First-principles data

GaCd$_{2}$AgS$_{4}$(110) slab (space group Pmn2$_{1}$, no. 31); the study of adsorption in HSE06+D4 (starting from r2SCAN+rVV10's structures); ΔE$_{ads}$(CO) at the HSE06-D4 level: -0.41 eV
Hf2Al3C4 (space group P63/mmc); r2SCAN meta-GGA; atomic volume: 11.7 Å^3/atom
Cr$_{8}$O$_{21}$ (space group P$\bar{1}$, no. 2); r2SCAN meta-GGA; atomic volume: 13.9 Å^3/atom
CuScS2 (space group Pnma), (100) surface; r2SCAN meta-GGA; E$_{surf}$: 0.56 J m⁻²
InMg$_{2}$SbN$_{4}$ (space group Pc, no. 7); r2SCAN meta-GGA; shear modulus μ: 64 GPa; modulus of elasticity: 164 GPa
Cu24Al7Bi (space group Imm2); r2SCAN meta-GGA; atomic volume: 12.5 Å^3/atom
NbSi15B8P8 (space group C2), (021) surface; r2SCAN meta-GGA (remark: may be polar); E$_{surf}$: 1.57 J m⁻²
LaIn5 (space group Immm); r2SCAN+rVV10; enthalpy of formation: -0.40 eV per atom